compound	system	theory	remark	result
otherwise hydrogen-terminated Si(110) surface	band of the rock of SiH3 bonded to Si (mixed with the rock of SiH3 bonded to Ge; 2 modes per cell) at the reacting site after the step Si2H6(g) → SiH3* + SiH3* (at two bonded surface atoms (bare Si and bare Ge)), 1.3 nm² supercell	DFT-PBEsol	not checked against measurements; the product may have lower forms; rough, from few k-points	total in-plane IR intensity per cell (both components added) 3.7 km/mol
OH-terminated α-cristobalite SiO₂(101) with 4.9 single Si-OH groups per nm²	band of the Si-O stretch of OH bonded to Si (mixed with the motion of the slab's own bonds; 2 modes per cell) at the reacting site before the step O-HfI3* + H → O-HfI2* + HI (earlier: HfI4 binds at O-H and loses I as HI), 1.6 nm² supercell	r2SCAN+rVV10	not checked against measurements	infrared intensity I⊥ (per cell, field perpendicular to the surface plane) 34 km/mol
Ru(0001), with a quarter layer of O in hcp hollows (2×2)	band of the rock of CH3 bonded to In (4 modes per cell) at the reacting site after the step InMe3 → InMe2* + Me*, 1.0 nm² supercell	rev-vdW-DF2	not checked against measurements; the product may have lower forms	infrared intensity I⊥ (per cell, field perpendicular to the surface plane) 28 km/mol
hydroxylated monoclinic HfO₂(1̄11) slab carrying 2.3 bridging and 2.3 terminal OH groups per square nanometer	band of the antisymmetric Si-Cl stretch of Cl bonded to Hf and Si (one mode per cell) at the reacting site after the step O-H* + Si(nPr)Cl3 → O-Si(nPr)Cl2* + HCl, 1.3 nm² supercell	rev-vdW-DF2	not checked against measurements; the product may have lower forms	infrared intensity I⊥ (per cell, field perpendicular to the surface plane) 3.7 km/mol
bare (110)-oriented Mo	band of the C-H stretch of CH3 bonded to C (the lower in wavenumber of 2 such; 2 modes per cell) at the reacting site after the step SiH3(NiPr2) → SiH3* + NiPr2*, 1.1 nm² supercell	DFT-PBEsol	not checked against measurements; the product may have lower forms	infrared intensity I⊥ (per cell, field perpendicular to the surface plane) 6.6 km/mol
β-Si₃N₄(0001) (NH₂: 6.0 nm⁻², NH: 6.0 nm⁻²)	band of the Si-N stretch of NH2 bonded to Si (mixed with the motion of the slab's own bonds; 9 modes per cell), 1.5 nm² supercell	rev-vdW-DF2	not checked against measurements	infrared intensity I⊥ (per cell, field perpendicular to the surface plane) 170 km/mol
a-InGaZnO₄ terminated by OH at an areal density of 6.9 nm⁻²	band of the bend of OH bonded to Ga and Mo (one mode per cell) at the reacting site before the step O-MoO2Cl* + H2O → O-MoO2(OH)* + HCl (earlier: MoO2Cl2 binds at O-H and loses Cl as HCl), 1.2 nm² supercell	DFT-PBEsol	not checked against measurements; one small patch, and a learned potential made the glass	infrared intensity I⊥ (per cell, field perpendicular to the surface plane) 5.5 km/mol
bare (111)-oriented Al	band of the umbrella of CH3 bonded to N (one mode per cell) at the reacting site before the step SiMe3* → SiMe2* + Me* (earlier: SiMe3(NMe2) dissociates at its bond to NMe2), 1.1 nm² supercell	r2SCAN+rVV10	not checked against measurements	infrared intensity I⊥ (per cell, field perpendicular to the surface plane) 0.0 km/mol
Ge(100)-(2×1), with one H on each dimer atom	band of the Ge-N stretch of N bonded to two C and Ge (mixed with the skeletal bend at N bonded to two C and Ge; the higher in wavenumber of 2 such; one mode per cell) at the reacting site after the step Ge-H* + Hf(NEtMe)4 → Ge-NEtMe* + HfH(NEtMe)3, 1.3 nm² cell	DFT-PBEsol	not checked against measurements; the product may have lower forms	infrared intensity I⊥ (per cell, field perpendicular to the surface plane) 5.7 km/mol
bare (111)-oriented Cu	band of the antisymmetric deformation of CH3 bonded to N (the lower in wavenumber of 2 such; one mode per cell) at the reacting site after the step SiMe3(NMe2) → SiMe3* + NMe2*, 0.9 nm² supercell	rev-vdW-DF2	not checked against measurements; the product may have lower forms	infrared intensity I⊥ (per cell, field perpendicular to the surface plane) 0.0 km/mol